NbSe₅ [Cmcm]
functional: r²SCAN+rVV10
plasma frequency: 3.33 eV
rms Fermi velocity: 6.78 ×10⁵ m/s
resistivity times mean free path: 31.0 ×10⁻¹⁶ Ω m²
lowest plasma frequency: 0.82 eV
highest plasma frequency: 4.29 eV
resistivity times mean free path along best axis: 20.5 ×10⁻¹⁶ Ω m²

Li₂CaZrSe₄ [P2/m]
functional: r²SCAN
volume: 22.2 Å³/atom

NaHgPO₄ [Cmcm]
functional: r²SCAN
elastic constant (C44): 25.8 GPa
elastic constant (C55): 28.8 GPa
elastic constant (C66): 24.2 GPa

BaRh₆Ge₃Si [P-6m2]
functional: r²SCAN
plasma frequency: 2.95 eV
rms Fermi velocity: 3.63 ×10⁵ m/s
resistivity times mean free path: 23.0 ×10⁻¹⁶ Ω m²
lowest plasma frequency: 2.83 eV
highest plasma frequency: 3.19 eV
resistivity times mean free path along best axis: 21.7 ×10⁻¹⁶ Ω m²

Ba₂NiPt₄Sn₃ [P-4m2]
functional: r²SCAN
density: 10.5 g/cm³

BaCuFeF₇ [C2]
functional: HSE
sizes of the largest moments within atomic spheres (Fe): 4.07 μB
sizes of the largest moments within atomic spheres (Cu): 0.81 μB
sizes of the largest moments within atomic spheres (F): 0.12 μB

Mg2Ga9Al [P4/mmm]
functional: r²SCAN
mean Bader charge (Mg): 1.58 e
mean Bader charge (Ga): -0.43 e
mean Bader charge (Al): 0.68 e

Rb₂ZnSnTe₄ [I-42m]
functional: r²SCAN+rVV10
electron density of states mass: 0.34 m_e
effective density of conduction states at 300 K: 5.1e+18 per cm³
distance to the next conduction band: 2.26 eV
hole mass: 0.81 m_e
hole density of states mass: 2.6 m_e
effective density of valence states at 300 K: 1.1e+20 per cm³